Computed values

Within HSE06, N on the O site (NO) (4-fold site) in orthorhombic NiCu3O6 (space group #65) (1/18 substitution) (remark: doubtful: the cell's symmetry or starting geometry may have kept it from a lower structure) is found to have an average DOS within approximately ±0.4 eV of the Fermi level of 0.041 states/eV per atom, a spin polarization near the Fermi level of -6.70 %, a net spin magnetisation per cell of 10 μ_B and a largest atomic spin magnetic moment of 1.063 μ_B.

Au substituting for Pd (next to 4 Nb and 8 Pd) in ScNbPd6 (space group P4/mmm) (1 in 24) was studied in HSE06, where its average DOS within approximately ±0.4 eV of the Fermi level equals 0.357 states/eV per atom.

Y2AgGe2 (space group P4/mbm) was studied in BEEF-vdW, where its average DOS within approximately ±0.4 eV of the Fermi level equals 0.463 states/eV per atom.

Substitutional Ti (TiW) (14-fold site) in cubic W (space group #223) (12.5% Ti-doped) was studied in LDA+SOC, where its average DOS within approximately ±0.4 eV of the Fermi level equals 0.642 states/eV per atom.

Within r2SCAN, monoclinic Sc2CuSe (space group #11) is found to have an average DOS within approximately ±0.4 eV of the Fermi level of 0.647 states/eV per atom.

tetragonal TaV3Mn2Os2 (space group #107) was studied in PBEsol, where its average DOS within approximately ±0.4 eV of the Fermi level equals 1.048 states/eV per atom and its Ta2MnOs–V2MnOs mixing energy (P4/mmm endmembers as reference) equals 31.17 meV atom⁻¹.

Within rev-vdW-DF2, rhombohedral Cu5Ge (space group #155) is found to have an average DOS within approximately ±0.4 eV of the Fermi level of 0.271 states/eV per atom.

Within r2SCAN, Sb substituting for Si in LiNi2Si (space group Fm-3m) (1 in 8) is found to have an average DOS within approximately ±0.4 eV of the Fermi level of 0.539 states/eV per atom.

Within PBEsol, As substituting for P (9-fold site) in CrNiP (space group P-62m) (1 in 9) is found to have an average DOS within approximately ±0.4 eV of the Fermi level of 0.901 states/eV per atom, a spin polarization near the Fermi level of -4.91 %, a net spin magnetisation per cell of 10.3 μ_B and a largest atomic spin magnetic moment of 1.164 μ_B.

Within WC, tetragonal Fe2Rh8PtAuGa4 (space group #139) is found to have an average DOS within approximately ±0.4 eV of the Fermi level of 0.802 states/eV per atom, a spin polarization near the Fermi level of 7.48 % and a largest atomic spin magnetic moment of 3.020 μ_B.

Within r²SCAN+D3(BJ)+SOC, Ge on the As site (GeAs) in NaCl-type InAs (1/16 substitution) is found to have an average DOS within approximately ±0.4 eV of the Fermi level of 0.499 states/eV per atom.

Within r2SCAN, a neutral La monovacancy (VLa) in tetragonal LaCu4AsP2 (space group #129) (32-site supercell) is found to have an average DOS within approximately ±0.4 eV of the Fermi level of 0.277 states/eV per atom.

Ca substituting for Y in Y2Rh3Ge (space group R-3m) (1 in 8) was studied in WC, where its average DOS within approximately ±0.4 eV of the Fermi level equals 0.541 states/eV per atom.

RhIr8 (space group I4/mmm) was studied in PBEsol (remark: doubtful), where its average DOS within approximately ±0.4 eV of the Fermi level equals 0.966 states/eV per atom.

Within PBEsol, a neutral Pd monovacancy (VPd) (site 1 of 5) in tetragonal ZrPd14In (space group #123) (32-site supercell) is found to have an average DOS within approximately ±0.4 eV of the Fermi level of 1.061 states/eV per atom.

A neutral N interstitial in VW3CN3 (space group P3m1) (32-atom cell) was studied in r²SCAN+SOC, where its average DOS within approximately ±0.4 eV of the Fermi level equals 0.313 states/eV per atom.

Tl on the Ga site (TlGa) in tetragonal SrIn6Ga2 (space group #123) (1/8 substitution) was studied in r2SCAN, where its average DOS within approximately ±0.4 eV of the Fermi level equals 0.405 states/eV per atom.

Within PBEsol, orthorhombic CPb3 (space group #59) is found to have an average DOS within approximately ±0.4 eV of the Fermi level of 0.453 states/eV per atom.

Within PBEsol, Zr on the Ta site (ZrTa) in α-Ta2C (1/18 substitution) is found to have an average DOS within approximately ±0.4 eV of the Fermi level of 0.354 states/eV per atom.

Within rVV10, W on the Mo site (W_{Mo}) (next to 6 Se) in monoclinic Mo3VSe6Te2 (space group #8) (1/6 substitution) (remark: doubtful: it relaxed to a cell whose proportions differ from the given one's by over 8%) is found to have an average DOS within approximately ±0.4 eV of the Fermi level of 0.502 states/eV per atom.

Mn on the Fe site (MnFe) in delta-FeAl3Si2 (space group #60) (1/4 substitution) was studied in HSE06, where its average DOS within approximately ±0.4 eV of the Fermi level equals 0.213 states/eV per atom.

Within r2SCAN, P on the N site (P_{N}) (next to 5 Ti and 1 V) in monoclinic Ti5VC3N3 (space group #6) (1/6 substitution) is found to have an average DOS within approximately ±0.4 eV of the Fermi level of 0.359 states/eV per atom.

tetragonal Ta8Se3S (space group #107) was studied in mBEEF, where its average DOS within approximately ±0.4 eV of the Fermi level equals 0.538 states/eV per atom.

rhombohedral BiNiF6 (space group #148) was studied in r²SCAN+rVV10, where its average DOS within approximately ±0.4 eV of the Fermi level equals 0.375 states/eV per atom and its largest atomic spin magnetic moment equals 1.559 μ_B.